DFT results

Zr2Sb2O7 (space group C2/c) by r2SCAN → volume per atom 14 A^3/atom
Hf5BN3 (space group Cm) by r2SCAN → formation enthalpy -1.5 eV per atom
o'-phosphoric anhydride (space group Pnma) by r2SCAN+rVV10 → STH binding energy 1.09 eV, depth of the in-gap state of the self-trapped hole 2.62 eV
PtInSn (space group P4/mbm) by r2SCAN → volume per atom 21 A^3/atom
yttrium oxyorthogermanate (space group C2/c) by HSE06 → magnetic moment 0.0 Bohr magnetons per atom
Bi2CuB2O7 (space group P-421m) by HSE06+D3 (remark: the magnetic order is undecided) → maximum on-site magnetic moment 0.76 μB, μ_0M_s 0.09 T, energetic preference for ferromagnetism over the lowest-lying alternative ordering -1 meV per magnetic atom
CsBa3Ir6O19 (space group R3) by r2SCAN → ρ 7.80 g/cm^3, cohesive energy 4.99 eV per atom, DOS at the Fermi level 0.23 per eV per atom
ordered Sr0.5Ca0.5YSc2GaSiS2 (space group P21/m) by r2SCAN → ρ 4.00 g/cm^3, energy relative to competing phases 17 meV/atom, cohesive energy 5.01 eV per atom, DOS at the Fermi level 0.40 per eV per atom
CsTh6Ga2Al5Ge2Si9 (space group P-6m2) by r2SCAN → bulk modulus K 78 GPa
BaCuSi(201) (space group P213) by PBEsol → surface energy 0.8 J/m2
Nd(OH)3 (space group P63/m) by DD-r2SCANH (remark: 4f levels left out) → calculated band gap 7.1 eV
LiIr4Al3 (space group I4/mmm) by r2SCAN+rVV10 → modulus of elasticity in shear 136 GPa, Young's modulus of elasticity 342 GPa
chromium diboride (space group I41/amd) by r2SCAN → magnetic moment 0.7 Bohr magnetons per atom
Sc4NiPd3 (space group Im-3m) by r2SCAN → volume per atom 17 A^3/atom
AsS2 (space group P21) by G0W0 with the Bethe-Salpeter equation (from r2SCAN) → calculated Eg^opt (G0W0+BSE) 2.19 eV, lowest direct exciton energy (G0W0+BSE) 2.19 eV, calculated Eb of the optical-gap exciton 0.17 eV
AgTaTeO6(0001) (space group P312) by r2SCAN (remark: may be polar) → surface energy 0.6 J/m2
YIn2(PO4)3(100) (space group Imma) by r2SCAN → surface energy 0.7 J/m2
Sc3Se4 (space group Cmmm) by r2SCAN → volume per atom 23 A^3/atom
Sc3Zr2N (space group P63/mmc), compare: mixture by BEEF-vdW → BEEF-vdW formation energy -0.592 eV per atom, Bayesian error estimate for the energy of formation (BEEF-vdW) 0.091 eV per atom, spread of ΔE = E − E(competing-phase mixture) 18 meV/atom, fraction of ensemble samples in which its formation from the competing phases is energetically favourable 0.00 %
LiRh4InGa4(210) (space group P4/m) by r2SCAN (remark: on (210), nearest to Li and Rh) → r2SCAN H2(g) dissociative chemisorption barrier 0.28 eV, DFT-r2SCAN reaction barrier for H2 dissociation from the adsorbed molecular precursor 0.39 eV, r2SCAN transition-state energy for H2 dissociation 0.28 eV
LaYTi2S6 (space group P21/m) by r2SCAN → modulus of elasticity in shear 39 GPa, Young's modulus of elasticity 101 GPa
copper(I) perrhenate(010) (space group P2/c) by r2SCAN+U+rVV10 → ionization potential (IP) 5.7 eV
NaGa3Te5 (space group P213) by r2SCAN+rVV10 → ρ 5.35 g/cm^3, energy relative to competing phases 35 meV/atom, cohesive energy 3.05 eV per atom
WMo2Te6 (space group Cmcm) by HSE06 → calculated band gap 1.2 eV
Cu3In5As2Se6 (space group I-43m) by r2SCAN+rVV10 → modulus of elasticity in shear 24 GPa, Young's modulus of elasticity 64 GPa
NiPd3Si4 (space group Pmc21) by r2SCAN → ρ 7.25 g/cm^3, energy relative to competing phases 27 meV/atom, cohesive energy 4.94 eV per atom, DOS at the Fermi level 0.25 per eV per atom
HgCd2S3 (space group Cc) by r2SCAN+rVV10 → formation enthalpy -0.6 eV per atom
LiB32N32 (space group P-3m1) by r2SCAN+rVV10 → modulus of elasticity in shear 101 GPa, Young's modulus of elasticity 246 GPa
AgBi16Zr15O56 (space group P1) by r2SCAN → formation enthalpy -2.5 eV per atom
BaMn2Co4Ge2 (space group P4/mmm) by r2SCAN → modulus of elasticity in shear 48 GPa, Young's modulus of elasticity 120 GPa
perovskite strontium hafnium sulfide by HSE06 → calculated band gap 2.3 eV
GeAs2O5(001) (space group Pbcn) by r2SCAN → ionization potential (IP) 6.0 eV